Within PBE, GaYN2 [Cm, No. 8] is found to have a formation energy of -0.9 eV/atom.

Within PBEsol, Mg3Zn4O7 [R3m, No. 160] (R3m configuration, 43% heteroatomic pairs) (remark: doubtful: it includes the strain energy of another functional's geometry) is found to have a formation energy of -1.9 eV/atom.

PbAl2SnO6 [I-42m] was studied in SevenNet-0 (machine-learned potential), where its formation energy equals -2.0 eV/atom.

As measured, GeO (phase not stated) has a formation enthalpy of -261.9 kJ/mol (298.15 K, brown form). GeO (germanium(II) oxide) [Cmce, No. 64] was studied in SevenNet-0 (machine-learned potential) (remark: doubtful: it includes the strain energy of another functional's geometry), where its formation energy equals -1.1 eV/atom.

Within PET-MAD-S 1.6 (machine-learned potential), PtPb3Se3Te [P4/mmm, No. 123] is found to have a formation energy of -0.3 eV/atom.

Within optB88-vdW, AgInI4 [R-3m] is found to have a formation energy of -0.7 eV/atom.

Si5C2Ge2Sn [R3m, No. 160] was studied in r2SCAN, where its formation energy equals 0.5 eV/atom.

In experiments on ZnSiO3 (phase not stated), the formation enthalpy is -1260 kJ/mol (298 K). Within PBEsol, ilmenite-type zinc metasilicate is found to have a formation energy of -2.3 eV/atom.

MnFeNi2 [Pmmm, No. 47] was studied in PET-OMat-S (machine-learned potential) (remark: doubtful: it relaxed to a cell whose proportions differ from the given one's by over 8%), where its formation energy equals 0.0 eV/atom.

Si3CO8 [C2/m, No. 12] was studied in PBE, where its formation energy equals -1.7 eV/atom.

When AuZn (Pm-3m) is measured, the formation enthalpy is -46.1 kJ/mol (298 K). beta′-AuZn was studied in LDA, where its formation energy equals -0.2 eV/atom.

Within PBEsol, Mn2OSe [P-4m2, No. 115] is found to have a formation energy of -0.9 eV/atom.